First-principles data

| crystal | symmetry | functional | average volume per atom [Å^3/atom] |
|---|---|---|---|
| Al<sub>2</sub>Ga<sub>3</sub>N<sub>3</sub>O<sub>3</sub> | Pmm2 | PBEsol | 11.9 |
| Hf<sub>2</sub>Nb<sub>3</sub>Mo | Cmmm | PBEsol | 18.4 |